Simulation summary

Crystal	Symmetry	System	Theory	Remark	Result
trigonal MgScGa	P31m	neutral Mg monovacancy, 27-atom supercell, elemental reference states	MACE-MPA-0 (machine-learned potential)	-	defect formation energy 1.30 eV
monoclinic Zn3SeTe2	Cc	(010)-oriented surface, d_slab = 6.3 Å	HISS+SOC	-	theoretical bandgap 2.61 eV
tetragonal Sc4PtIn3	P4/mmm	-	DFT-PBEsol	-	minimum optical phonon frequency ω_min at the Γ point (imaginary modes negative) 50.95 cm-1
hexagonal MgTi2C	P63/mmc	neutral Ti monovacancy, 32-atom host supercell	DFT-PBEsol	-	density of states within about 0.4 eV of the Fermi energy 0.774 states/eV per atom
Fe3Co6Ni4Pd2	Cm	-	DFT-PBEsol	-	density of states within about 0.4 eV of the Fermi energy 1.198 states/eV per atom; spin polarisation of the electronic states near the Fermi level -56.98 %; maximum site-projected spin moment 2.514 μB; enthalpy of mixing ΔH_mix from the R3m end members FeCo2Ni2 and FeCo2Pd2 9.286 meV per atom
Ti2NbCo6Al3	Pmm2	Ta substituting for Ti (next to 4 Al and 8 Co), 1 in 8	r2SCAN+rVV10+SOC	doubtful: it includes the strain energy of another functional's geometry	substitution energy 0.94 eV
FrNa2LiCu2P2	C2/m	-	DFT-r2SCAN	-	theoretical bandgap 0.91 eV
orthorhombic ordered AlAs0.4P0.4Sb0.2	Imm2	-	DFT-HSE06	-	theoretical bandgap 1.41 eV
HfCoNiSi3	R3m	neutral Co interstitial, 24-atom cell, from the pure elements	SevenNet-l3i5 (machine-learned potential)	-	defect formation energy -1.02 eV
Na3Ba3As2Bi	-	thin film exposing the (10-10) face, thickness ≈ 7 Å, indices referred to the ordered cell	DFT-PBEsol	-	EA 2.10 eV
cubic V6RhSi	Pm-3	Si-site Ga, 1/4 substitution	DFT-r2SCAN	-	unit cell dimension a 4.721 angstrom; average bond length at the dopant site (12 nearest neighbors) 2.677 angstrom; change in average atomic volume 0.543 %
stannite Cu2HgSnSe4	-	Sn-site Hf, 1/4 substitution	DFT-PBEsol	-	substitution energy -1.60 eV